First-principles data

[r2SCAN meta-GGA] As₄Ga₇GeNi₁₂ (111̄) (Pm, #6), no spin: surface energy per unit area = 1.4 J/m^2
[r2SCAN meta-GGA] BN₂O₃Y₃ (011) (Pmmm, #47): surface energy per unit area = 0.8 J/m^2